DFT-PBE run on ordered Sc₀.₈Al₀.₂N in #12, (100) facet, slab thickness = 18.0 Å finished: work function = 3.20 eV
DFT-r2SCAN run on ScSi2TaO8 in I-4m2, Sb substituting for Si (site 1 of 2), 1 in 6 finished: lattice constant a = 6.544 Å, lattice constant c = 6.109 Å, mean distance from the doped site to its 4 nearest neighbours = 1.910 Å, change in volume per atom = 4.827 %
DFT-PBE run on marcasite-type CrSb₂, (010) facet, slab thickness = 13.8 Å (remark: not the ground state) finished: mean distance to the nearest neighbour = 2.731 Å, distance between the film's outermost nuclei = 12.71 Å, shortest distance between two atoms = 2.694 Å
DFT-PBEsol run on CrFeSeTe in #156, (11-20) facet, slab thickness = 7.7 Å finished: surface energy = 0.75 J/m²
PBE+D3(BJ) run on ordered Ta₀.₅Nb₀.₅SeTe in #187, Te_Se⁰ defect, calculated in a cell of 24 atoms (remark: doubtful) finished: density of states within about 0.4 eV of the Fermi level = 0.763 states/eV per atom
MS2 run on PbZnSe₂ in #160, two-dimensional (2D) nanosheet, number of layers: 4 finished: electron affinity = 4.73 eV
PBE+D3(BJ) run on Sb₂Se₃ in #62, two-dimensional (2D) nanosheet, layer count 1 finished: formation energy = -0.13 eV per atom
DFT-PBE run on SiO₂ in #4, (100) facet, slab thickness = 4.4 Å finished: mean distance to the nearest neighbour = 1.648 Å, distance between the film's outermost nuclei = 2.292 Å, shortest distance between two atoms = 1.628 Å